DFT results

formula, system, functional, remark, cluster binding energy per atom vs. separated adatoms on the surface (positive = bound) [eV], E_detach (one atom to an isolated adatom) [eV], average energy per atom needed to remove all atoms of the cluster from the surface to vacuum as free atoms [eV], splitting energy into 2-atom + 2-atom adsorbed clusters [eV]
clean TiN(100) surface with an adsorbed In_4 cluster, "minimum-energy configuration found, non-reacted with the surface", DFT-PBEsol, the same calculation in r2SCAN+rVV10 missed its lab check, 0.65, 1.11, 2.52, 0.96